DFT results

- ferrous niobate (FeNb2O6) (C2/m): DFT-PBEsol maximum local spin moment 3.333 μ_B [measured: FeNb2O6 (Pbcn): ordered moment 3.87 μB (for Fe, 4.2 K)]
- C15 ScAl2, Si_{Al} defect, sublattice concentration 1/16: DFT-PBEsol substitutional energy -0.24 eV
- Cs4IrO4 (C2/m), (010) surface, film 6.7 angstroms in thickness: DFT-HSE06 calculated electronic band gap 1.51 eV
- CaPt6B2 (P6/mmm), (10-11) surface, film 14.4 angstroms in thickness: SG4 DOS within ~0.2 eV of E_F 0.396 states/eV per atom
- YMn2B2 (I4/mmm), (100) surface, film 5.1 angstroms in thickness: DFT-PBEsol net magnetic moment μ 0.67 Bohr magnetons per atom
- YCuPb (P6_3mc), (10-10) surface, film 11.8 angstroms in thickness: HSE03 work function Φ 4.37 eV
- Sr2PdZn (R3m), (11-20) surface, film 8.8 angstroms in thickness: r²SCAN+SOC work function Φ 2.84 eV
- Zr6PdIn (I4/mmm), (100) surface, film 6.6 angstroms in thickness: DFT-r2SCAN surface energy per unit area 1.63 J/m2
- Y8SiSe3S4 (R-3m): r²SCAN+SOC DOS within ~0.4 eV of E_F 0.359 states/eV per atom
- Zr2N2S (P-3m1), (11-20) surface, film 5.4 angstroms in thickness: HSE03 ionization potential 4.44 eV
- NbCuSn (Pnma), (001) surface, film 11.8 angstroms in thickness: DFT-HSE06 calculated electronic band gap 0.00 eV
- TiNiSi4 (C2/m), V_{Ti}^{×} defect, supercell of 36 atoms: DFT-r2SCAN DOS within ~0.4 eV of E_F 0.325 states/eV per atom
- Pd2AgSn (Fm-3m), (110) surface, film 6.8 angstroms in thickness: rev-vdW-DF2 (remark: doubtful: it includes the strain energy of another functional's geometry) surface energy per unit area 1.10 J/m2
- Ce2Ni2Al3Si5 (Cm): OFR2 (remark: doubtful: the average over energy may be far from the value at the Fermi level itself, and can even change the other way) DOS within ~0.4 eV of E_F 0.924 states/eV per atom
- Cs2PdS2 (Immm), (010) surface, 14.7 Å film: DFT-HSE06 surface energy per unit area 0.44 J/m2
- BaCa3Pd (I4mm), Ca_{Ba}^{×} defect, 25 atoms per supercell, pure elements as reference: DFT-HSE06 (remark: doubtful: it includes the strain energy of another functional's geometry) ΔE_f -0.01 eV
- Ti2NbAl3 (P-3m1): optB88-vdW (remark: doubtful: it includes the strain energy of another functional's geometry) heat of formation -0.25 eV atom⁻¹
- SnSiS3 (R3c): DFT-HSE06 (remark: doubtful: it includes the strain energy of another functional's geometry) heat of formation -0.38 eV atom⁻¹
- HfTi3C2N2 (R3m), (11-20) surface, film 6.1 angstroms in thickness: DFT-r2SCAN surface energy per unit area 3.29 J/m2
- MgCdZn4O6 (P3), V_{Zn}^{×} defect (site 2 of 2), 36 atoms per supercell, pure elements as reference: DFT-PBEsol ΔE_f 6.10 eV
- MgCdHgS3 (Imm2): DFT-r2SCAN calculated electronic band gap 1.44 eV
- dicalcium stannate (Ca2SnO4) (Pbam), Au_{Sn} defect, sublattice concentration 1/4: MS-B86bl (remark: doubtful: it includes the strain energy of another functional's geometry) substitutional energy 5.36 eV
- Pd3Sn2S2 (I2_13), Te_{S} defect, sublattice concentration 1/8: DFT (LDA) (remark: doubtful: it includes the strain energy of another functional's geometry) substitutional energy 1.21 eV
- Sc4AsS2 (P2_1/m), Ge_{As} defect, sublattice concentration 1/4: DFT-r2SCAN DOS within ~0.4 eV of E_F 0.562 states/eV per atom